Simulation summary

1. ZrSiO4 (I41/amd), Y on Zr's site, charge 0, spin 1/2, about C1 symmetry, nucleus: Y with 8 O at 2.22 to 2.39 Å, part of the defect, 4.83 Å from the atom with the most spin: DD-PBE0 on HSE06 geometries (remark: the defect's images may have set the spin's place; the isotropic part lacks core polarization) isotropic HFCC of ⁸⁹Y -1.82 MHz, A$_{dip}$(⁸⁹Y) (A∥ = A$_{iso}$ + 2A_dip) -0.68 MHz
2. HfO$_2$ (Pca2$_1$), Y–Sr defect pair (YHf–SrHf), charge 0, spin 1/2, about C1 symmetry, nucleus: Y with 8 O at 2.10 to 2.53 Å, part of the defect, 4.34 Å from the atom with the most spin: DD-PBE0 on HSE06 geometries (remark: a lower, rearranged state exists; the electron may be partly the host's own; the isotropic part lacks core polarization) isotropic HFCC of ⁸⁹Y -0.34 MHz, A$_{dip}$(⁸⁹Y) (A∥ = A$_{iso}$ + 2A_dip) -0.34 MHz
3. bixbyite Y$_2$O$_3$, Zn atom occupying an Y lattice site (ZnY), charge -2, spin 1/2, on the Y site with 6 O at a mean 2.28 Å, about C1 symmetry, nucleus: Y with 6 O at 2.25 to 2.35 Å, 3.17 Å from the atom with the most spin: DD-PBE0 on HSE06 geometries (remark: this charge is never the stable one; the isotropic part lacks core polarization) isotropic HFCC of ⁸⁹Y -21.2 MHz, A$_{dip}$(⁸⁹Y) (A∥ = A$_{iso}$ + 2A_dip) -2.32 MHz
4. HfZrO$_4$ (Pc), Y–Ta defect pair (YZr–TaHf), polar orthorhombic phase, Hf and Zr in alternate (001) planes, charge -1, spin 1/2, about C1 symmetry, nucleus: Y with 7 O at 2.19 to 2.37 Å, part of the defect, 3.71 Å from the atom with the most spin: DD-PBE0 on HSE06 geometries (remark: hardly checked against measurements for such a metal; the isotropic part lacks core polarization) isotropic HFCC of ⁸⁹Y -0.09 MHz, A$_{dip}$(⁸⁹Y) (A∥ = A$_{iso}$ + 2A_dip) -0.10 MHz
5. monoclinic ZrO$_2$, Y–Si defect pair (YZr–SiZr), charge 0, spin 1/2, about C1 symmetry, nucleus: Y with 7 O at 2.14 to 2.39 Å, part of the defect, 4.01 Å from the atom with the most spin: DFT-HSE06 (remark: a lower, rearranged state exists; the isotropic part lacks core polarization) isotropic HFCC of ⁸⁹Y 0.18 MHz, A$_{dip}$(⁸⁹Y) (A∥ = A$_{iso}$ + 2A_dip) -0.03 MHz
6. rutile SnO2 (P42/mnm), Y on Sn's site, charge 0, spin 1/2, about Cs symmetry, nucleus: Y with 6 O at 2.13 to 2.38 Å, part of the defect, 2.38 Å from the atom with the most spin: r2SCAN on HSE06 geometries (remark: the isotropic part lacks core polarization) isotropic HFCC of ⁸⁹Y 4.12 MHz, A$_{dip}$(⁸⁹Y) (A∥ = A$_{iso}$ + 2A_dip) 0.20 MHz
7. alpha-quartz GeO2 (P3121), Al on Ge's site next to Y on Ge's site, charge -1, spin 1/2, about C1 symmetry, nucleus: Y with 4 O at 2.07 to 2.22 Å, part of the defect, 2.22 Å from the atom with the most spin: DFT-HSE06 (remark: the isotropic part lacks core polarization) isotropic HFCC of ⁸⁹Y 7.99 MHz, A$_{dip}$(⁸⁹Y) (A∥ = A$_{iso}$ + 2A_dip) -1.55 MHz